First-principles data

K3Pd3As2 in #166 / r2SCAN+rVV10 / V_zz(As) -5.78 ×10²¹ V/m² / electric field gradient asymmetry η at the arsenic nucleus 0.00 / abs(C_Q) for As 43.5 MHz / highest-frequency As NQR line 21.7 MHz
RaH2SiP4O14 in #2 / r2SCAN meta-GGA / hole effective mass m_h* at 15° to the [110] axis 4.8 m_0 / hole effective mass m_h* at 12° from the (001) normal 9.1 m_0 / hole effective mass m_h* at 11° to the [1−10] axis 27 m_0
CsRb2CoCl5 in #140 / r2SCAN+U+rVV10 / V_zz(Cs) -4.12 ×10²¹ V/m² / electric field gradient asymmetry η at the cesium nucleus 0.00 / abs(C_Q) for Cs 0.341 MHz / highest-frequency Cs NQR line 0.073 MHz / V_zz(Rb) -3.85 ×10²¹ V/m² / electric field gradient asymmetry η at the rubidium nucleus 0.09
LaMg3Co8 in #160 / r2SCAN meta-GGA / net magnetization 0.80 T / electron spin polarisation at ε_F -61 %
C13H10CuN2O4 in #4 / r2SCAN+rVV10 / site-projected magnetic moment of Cu 0.68 μ_B
SnAtBr in Pnma / r2SCAN+rVV10 / abs(C_Q) for Br 119 MHz / highest-frequency Br NQR line 59.6 MHz
C4HN5 in #14 / r2SCAN+rVV10 / electron effective mass for density of states calculations 3.7 m_0 / N_c at room temperature 1.8e+20 per cm³ / energy of the next conduction band above the lowest one 0.02 eV / effective hole mass 6.3 m_0 / density-of-states mass m_d* for holes 6.5 m_0 / hole effective density of states (Nv) at room temperature 4.1e+20 per cm³
La3YAs4 in Cmmm / r2SCAN+rVV10 / Re(ε) at 633 nm 8.2 / ε_2 at 633 nm 8.9
NaNpSn2Cl8 in #2 / r2SCAN+rVV10 / ΔE_hull 73 meV atom⁻¹ / atomisation energy per atom 3.70 eV/atom / ρ 3.75 g cm⁻³ / SOC-corrected formation energy -1.717 eV/atom
Cs3Np3ZrSe8 in #166 / r2SCAN+rVV10 / conduction-band effective mass 0.49 m_0
MgZrCdTl in #47 / r2SCAN meta-GGA / mean interband ε″ (800–2500 nm) 21
titanium monosulfide in #109 / r2SCAN meta-GGA / V_zz(Ti) 0.96 ×10²¹ V/m² / electric field gradient asymmetry η at the titanium nucleus 0.21 / abs(C_Q) for Ti 5.76 MHz / highest-frequency Ti NQR line 1.23 MHz / V_zz(S) 1.07 ×10²¹ V/m² / electric field gradient asymmetry η at the sulfur nucleus 0.80
Ni7Ir in #225 / r2SCAN meta-GGA / Fermi-level DOS including spin-orbit effects 1.26 per eV per atom / cohesive energy including spin-orbit coupling 4.79 eV/atom
Hf4IrBi2 in #140 / r2SCAN meta-GGA / atomic volume 23 Å³/atom
Fr3Pt2O4 in Cmcm / r2SCAN meta-GGA / mean atoms-in-molecules (AIM) basin volume for Fr 37.1 Å^3 / mean atoms-in-molecules (AIM) basin volume for Pt 21.4 Å^3 / mean atoms-in-molecules (AIM) basin volume for O 13.7 Å^3
GdPd2Si2 in I4/mmm / r2SCAN meta-GGA / Re(ε) at 633 nm -5.3 / ε_2 at 633 nm 12
TaRuBe in #189 / r2SCAN meta-GGA / atomic volume 13 Å³/atom
CsRbAuAs in P21/m / HSE06 hybrid DFT / calculated band gap E_g 1.4 eV
La3Y2Au3 in Immm / r2SCAN meta-GGA / atomic volume 28 Å³/atom
Tl2SiS3 in #2 / r2SCAN+rVV10 / electron effective mass for density of states calculations 1.2 m_0 / N_c at room temperature 3.3e+19 per cm³ / energy of the next conduction band above the lowest one 0.56 eV / effective hole mass 1.0 m_0 / density-of-states mass m_d* for holes 2.2 m_0 / hole effective density of states (Nv) at room temperature 8.1e+19 per cm³
AgAl3 in #166 / r2SCAN meta-GGA / imaginary part of the interband dielectric function at 0.5 eV 95 / imaginary part of the interband dielectric function at 0.75 eV 70 / imaginary part of the interband dielectric function at 1 eV 47 / imaginary part of the interband dielectric function at 1.25 eV 41 / imaginary part of the interband dielectric function at 1.5 eV 40 / imaginary part of the interband dielectric function at 2 eV 24
Ba2CaSb2 in #72 / HSE06 hybrid DFT / calculated minimum direct energy gap 1.16 eV / calculated fundamental gap including spin–orbit effects 1.10 eV / calculated spin-orbit-corrected direct band-gap energy 1.10 eV
CaYPd4Ge2 in #187 / r2SCAN meta-GGA / CIELAB lightness 70 / color coordinate a* 16 / b* (CIELAB color) 14 / chroma C* 21
MgGa4 in #139 / r2SCAN meta-GGA / volume-specific absorption cross-section σ_abs/V of a small sphere in H₂O (400–700 nm) 6.6 μm²/μm³ / volume-specific absorption cross-section σ_abs/V of a small sphere in H₂O (700–1350 nm) 3.2 μm²/μm³